Calculated properties

Within r2SCAN+rVV10, the (112) surface of SrTe2 (I4/mcm) (remark: about 0.4 eV more on a face of like energy) is found to have a semilocal electron affinity of 3.54 eV and a semilocal ionisation energy of 3.98 eV.
Within r2SCAN+rVV10, Ba2HfO4 (Pbam) (face: (0 1 0)) is found to have a share of the equilibrium shape on {010} of 4 %.
In31CrO32 (I4mm) was studied in DFT (r2SCAN) (remark: the magnetic order is undecided), where its largest atomic moment equals 2.52 μB, its magnetisation equals 0.03 T and its lead of parallel spins over the best other order equals 0.0 meV per magnetic atom.
Within r2SCANh, rhombohedral Pb4Ti3TeO13 (R3m) is found to have a calculated least direct gap of 3.17 eV, a density of 7.89 g/cm³ and an energy above competing phases of -11 meV/atom.